Formula & Symmetry & Case & Theory & Formation energy [eV/atom] \\
\hline
IrO$_{4}$Sr & No. 2 & - & DFT-r2SCAN & -1.59 \\
Fe3Ru3Ag & P3m1 & - & DFT-r2SCAN & 0.24 \\
Ir$_{4}$S$_{8}$Zr & No. 164 & - & r²SCAN+rVV10 & -0.68 \\
Ag$_{3}$Co$_{3}$Sb$_{4}$ & No. 143 & - & r²SCAN+rVV10 & 0.03 \\
SSr$_{2}$ & No. 164 & without spin polarization & DFT-r2SCAN & -1.60 \\
lanthanum tantalum oxynitride (LaTaON$_{2}$) & No. 24 & - & r²SCAN+rVV10 & -2.29 \\
Ag2SiSe3 & Cmc21 & no spin & r²SCAN+rVV10 & -0.29 \\
OsSe6 & C2/m & - & r²SCAN+rVV10 & 0.01 \\
F$_{8}$TaY & No. 4 & - & r²SCAN+rVV10 & -3.92 \\
Ru$_{7}$Si$_{8}$ & No. 1 & - & DFT-r2SCAN & -0.57 \\
CCo$_{3}$Zn & No. 221 & - & DFT-PBEsol & -0.07 \\
La2NiSnS6 & P21/c & - & r²SCAN+rVV10 & -1.50 \\
GeMoNaP$_{3}$ & No. 156 & - & r²SCAN+rVV10 & -0.37 \\
AuCoO$_{2}$ & No. 194 & - & DFT-r2SCAN & -0.93 \\
ThFe4Si & P3m1 & - & DFT-r2SCAN & -0.14 \\
DyNiO$_{4}$Pt & No. 2 & - & r²SCAN+U & -1.91 \\
Mg$_{2}$O$_{6}$PY & No. 19 & - & r²SCAN+rVV10 & -3.13 \\
As$_{4}$CdGeIn$_{2}$ & No. 121 & - & DFT-r2SCAN & -0.26 \\
I$_{6}$Sr$_{2}$Zn & No. 2 & - & r²SCAN+rVV10 & -1.50 \\
GeHf$_{2}$Ni$_{9}$ & No. 123 & - & DFT-r2SCAN & -0.40 \\
Ag$_{5}$Au$_{3}$Si$_{2}$ & No. 51 & - & DFT-r2SCAN & -0.03 \\
Ag3B2 & P-3 & - & DFT-r2SCAN & 0.14 \\
As$_{2}$LiMnNa$_{2}$ & No. 72 & - & DFT-r2SCAN & -0.65 \\
AlFeO$_{6}$Rh$_{2}$ & No. 51 & - & r²SCAN+U & -1.76 \\
AgCd$_{2}$InS$_{4}$ & No. 65 & - & r²SCAN+rVV10 & -0.65 \\
HfNiTe$_{4}$ & No. 157 & - & r²SCAN+rVV10 & -0.46 \\
Si$_{6}$Sn & No. 11 & - & DFT-r2SCAN & 0.04 \\
La2MoO6 & P21 & no spin & DFT-r2SCAN & -3.05 \\
CCuNbO$_{5}$ & No. 4 & - & r²SCAN+rVV10 & -1.77 \\
BaGeO$_{6}$S & No. 4 & - & r²SCAN+rVV10 & -2.23 \\
LiO$_{12}$Ta$_{12}$ & No. 123 & - & DFT-PBEsol & -1.98 \\
Cu5InSe4 & P3m1 & - & r²SCAN+rVV10 & -0.25 \\